Task: estimate the SevenNet-l3i5 (machine-learned potential) result for PbZrO3 in Pm-3m (pressurized to 5 GPa).
Answer: longitudinal speed of sound in a polycrystal 5.915 km/s, transverse speed of sound in a polycrystal 3.132 km/s and elastic Debye temperature 427.6 K

Q: What does DFT (PBE) give for Ge5S2Se3 in C2/m (pressurized to 0.5 GPa)?
A: The volume is 22 Å³/atom.

Task: estimate the PET-OMat-S+D3(BJ) (machine-learned potential) result for CuPt-ordered Ga2PAs in R3m.
Answer: energy of formation -0.3 eV/atom

Task: estimate the r2SCAN meta-GGA result for Mg2ZrTiO6 in I4/m (remark: doubtful: it includes the strain energy of another functional's geometry).
Answer: energy of formation -3.0 eV/atom

Task: estimate the r2SCAN meta-GGA result for HfSnO4 in P2/c.
Answer: mean distance from the Sn site to its 6 nearest neighbours 2.076 Å

Q: What does DFT (PBE) give for CdInAlO4 in Imma (+4.5% equibiaxial strain in (001))?
A: The lattice constant a is 6.355 Å, the lattice constant b is 6.712 Å, the lattice constant c is 8.488 Å, the density is 5.838 g/cm³, the mean distance to the nearest neighbour is 2.029 Å and the shortest distance from O to its first shell of neighbours is 1.903 Å.

Q: What does DFT (PBE) give for an atomically thin sheet of NbSSe (keeping the MoSSe lattice) (remark: doubtful)?
A: The work function is 5.7 eV.

Q: What does DFT (PBE) give for Na3HF2 in C2/m (uniaxial strain ε = -0.8% along [100])?
A: The longest distance from F to its first shell of neighbours is 2.372 Å and the mean transverse strain is 0.171 %.

Q: What does DFT-LDA give for Ta2CSi in Pmmn (at 3 GPa)?
A: The volume is 13 Å³/atom.

Q: What does revTPSS give for Al2O3 in R3m (-0.75% biaxial strain in the (0001) plane)?
A: The calculated band gap is 4.3 eV.
Measurements on unstrained Al2O3 (phase not stated) find a band gap of 8.7 eV (approximate value).

Q: What does PBE+U give for Mg2GdAg9 in P63/mmc?
A: The largest spin moment on one atom is 6.980 μB.

Q: What does DFT (PBEsol) give for Cd4MnSe5 in R3m (pressurized to 1 GPa)?
A: The largest spin moment on one atom is 4.274 μB.

Task: estimate the AM05 result for Hf2MnNi in P4/mmm.
Answer: density of states within about 0.2 eV of the Fermi level 0.735 states/eV per atom and mean Fermi velocity 3.521 10⁵ m/s

Task: estimate the DFT (PBEsol) result for MnCo2 in P-3m1 (+1% uniaxial strain along [1-100]).
Answer: lattice constant a 2.438 Å, lattice constant c 5.948 Å, density 9.432 g/cm³, mean distance to the nearest neighbour 2.406 Å, shortest distance from Co to its first shell of neighbours 2.406 Å and longest distance from Co to its first shell of neighbours 2.473 Å

Task: estimate the PET-MAD-S 1.6 (machine-learned potential) result for Ge2STe in Cm (pressurized to 4 GPa).
Answer: volume 22 Å³/atom

Q: What does DFT (PBE) give for TlScF4 in P4/mmm (remark: doubtful)?
A: The hole mass (harmonic mean over directions) is 1.882 m_e.

Task: estimate the rev-vdW-DF2 result for TaMoSeTe3 in P-3m1.
Answer: density 8.244 g/cm³, mean distance to the nearest neighbour 2.709 Å, lattice constant a 3.543 Å, lattice constant c 27.37 Å and mean distance from the Ta site to its 6 nearest neighbours 2.783 Å

Q: What does r2SCAN meta-GGA give for ZrSn3O8 in P-4m2 (remark: doubtful: it includes the strain energy of another functional's geometry)?
A: The energy of formation is -2.3 eV/atom.

Q: What does PET-OMAD-S (machine-learned potential) give for Mo5Ge3 in I4/mcm?
A: The volume is 15 Å³/atom.

Q: What does DFT (PBE) give for TaNb3P4 in Pmmm?
A: The density of states within about 0.2 eV of the Fermi level is 0.693 states/eV per atom.

Task: estimate the r2SCAN meta-GGA result for cubic Li3Bi in Fm-3m.
Answer: volume 19 Å³/atom

Q: What does CHGNet 0.3.0 (machine-learned potential) give for AgCuAl in P3m1 (+6.75% shear strain between [1-100] and [11-20])?
A: The energy relative to the unstrained cell is 5.594 meV/atom and the shear stress is 1.779 GPa.

Task: estimate the PW91 result for ZrMoN2 in P-6m2.
Answer: density of states within about 0.2 eV of the Fermi level 0.268 states/eV per atom and mean Fermi velocity 2.346 10⁵ m/s

Q: What does DFT (PBEsol) give for NdNi3C in Pm-3m?
A: The volume is 12 Å³/atom.

Q: What does DFT-LDA give for Li2LuCl5 in I4/m (uniaxial strain ε = -0.75% along [110])?
A: The energy relative to the unstrained cell is 0.147 meV/atom and the uniaxial stress, positive in tension is -0.223 GPa.

Q: What does rev-vdW-DF2 give for W2Mo2SeTe7 in Pm (uniaxial strain ε = -0.5% along [010])?
A: The energy relative to the unstrained cell is 0.267 meV/atom and the uniaxial stress, positive in tension is -0.646 GPa.

Task: estimate the PET-OMat-S+D3(BJ) (machine-learned potential) result for Ba2SnTiO6 in Fm-3m (-2% equibiaxial strain in (001)) (remark: without LO-TO splitting).
Answer: top optical phonon 773 cm-1

Q: What does PBE+D3(BJ) give for ZrMoS4 in P-6m2?
A: The shear modulus (Hill average) is 23.50 GPa, the Young's modulus (Hill average) is 61.20 GPa, the elastic constant C11 is 159.4 GPa, the elastic constant C12 is 70.37 GPa, the elastic constant C13 is 9.35 GPa and the elastic constant C33 is 55.86 GPa.

Q: What does PET-OMat-S (machine-learned potential) give for TiV3Co4Si4 in Pm (-1.6% uniaxial strain along [100])?
A: The volume is 12 Å³/atom.

Task: estimate the DFT (PBE) result for La2Ni9Al in Cmmm.
Answer: net moment 0.0 μB/atom

Task: estimate the DFT (PBEsol) result for RuNiSi4 in R-3m (pressurized to 6 GPa).
Answer: volume 13 Å³/atom

Q: What does DFT-LDA give for MgMn2S4 in Fd-3m (uniaxial strain ε = -3% along [110])?
A: The volume is 16 Å³/atom.